[PBE] Cu4Mn2SnPtS8 [Amm2, orthorhombic]: magnetic moment = 0.41 μB/atom
[LAK] InAl2N3 [Cmc21, orthorhombic], substitutional Zn impurity at the Al site (site 2 of 2), 1 out of 8: calculated largest gap near E_F = 2.272 eV, calculated occupied-unoccupied gap = 0.000 eV
[PBEsol] (11-20) BeGeAs2 surface [R3m, rhombohedral], 7.6 Å thick film: E_vac − E_VBM = 4.98 eV
[r²SCAN+D3(BJ)] Hf3S5Se [R3], sheet, 3 layers: m_h* (harmonic average over directions) = 0.273 m₀